Calculated properties

PBEsol+U gives CuRbCs4O2Te (space group P4/mmm) (sheared by +1.12% between the [110] and [001] axes) a calculated direct band gap of 1.004 eV.